First-principles data

| Crystal | Symmetry | Functional | K0 [GPa] | observed |
|---|---|---|---|---|
| SrMg3Ga | #11 | r²SCAN | 35 | - |
| Ti7VF24 | #2 | r²SCAN+U | 15 | - |
| Tl2PbBi | #123 | r²SCAN | 38 | - |
| rocksaline MgMoN2 | - | r²SCAN | 264 | - |
| Al7C3N3 | P63mc | r²SCAN | 181 | - |
| Zr2Zn3Al | R-3m | PBEsol | 119 | - |
| BaPtSb | P-6m2 | r²SCAN | 64 | - |
| TaTc | #221 | r²SCAN | 274 | - |
| LiFe6Ga6 | #71 | r²SCAN | 117 | - |
| HfTiRe | #74 | r²SCAN | 186 | - |
| Mg2Co5B4 | #69 | r²SCAN | 182 | - |
| Cu3GaS4 | #121 | r²SCAN | 88 | - |
| LaY7O12 | #15 | r²SCAN | 145 | - |
| 211 MAX phase Zr2AlC | - | r²SCAN | 132 | - |
| B33 ZrNi | - | r²SCAN | 147 | - |
| Ga2BiTe | #164 | r²SCAN+rVV10 | 31 | - |
| Mg2ZrRh3 | P-3m1 | r²SCAN | 148 | - |
| Lu2Te5O13 | #2 | r²SCAN+D4 | 48 | - |
| Bi5Ir2O12 | C2/m | r²SCAN | 121 | - |
| BiCuS | #62 | r²SCAN | 51 | - |
| Ga2AlN3 | #44 | r²SCAN | 201 | - |
| MnGa31Sb24As8 | Cm | r²SCAN+rVV10 | 59 | - |
| LuBiO2 | R-3m | r²SCAN | 121 | - |
| Sc2TcSi2 | #127 | r²SCAN | 140 | - |
| Sc8As4Se3 | #12 | PBEsol | 83 | - |
| BiSc11W12O48 | #10 | r²SCAN+U | 213 | - |
| Ag2Nb4O11 | #9 | r²SCAN | 146 | - |
| Sc3InO6 | R-3 | r²SCAN+rVV10 | 181 | - |
| Ho2Tl3 | #83 | r²SCAN | 58 | - |
| monoclinic ZrO2 | P21/c | r²SCAN | 190 | bulk modulus 210 GPa (ZrO2 type, 7-coordinated) |
| Ag40Au15Al | #1 | PBEsol | 132 | - |
| Ni7Ir3 | #12 | r²SCAN | 247 | - |